Computed values

[HSE06] monoclinic HfTi4C2N3 (C2/m), neutral nitrogen vacancy defect (Vac_{N}) (next to 2 Hf and 4 Ti), 30 atoms per supercell, pure elements as reference (remark: doubtful: it includes the strain energy of another functional's geometry): E_form = 2.77 eV
[PBEsol] rhombohedral RbGdO2 (R-3m), (11-20)-oriented surface, 3.5 Å thick film: avg. NN distance r_NN = 2.265 Å, film thickness measured between the outermost atomic centers = 2.155 Å, separation of the closest pair of atoms = 2.100 Å
[SevenNet-l3i5 (machine-learned potential)] cubic CsKSiF6 (F-43m): Voigt–Reuss–Hill shear modulus = 4.87 GPa, Hill Young's modulus E_H = 13.21 GPa, maximum phonon frequency at Γ (simulation cell) = 695.9 cm⁻¹, ν_VRH = 0.357, v_L (polycrystal) = 2.643 km/s, shear sound speed (polycrystalline) = 1.246 km/s
[HSE06] trigonal HfRhP (P31m): near-Fermi-level density of states (DOS, window half-width ≈ 0.4 eV) = 0.322 states/eV per atom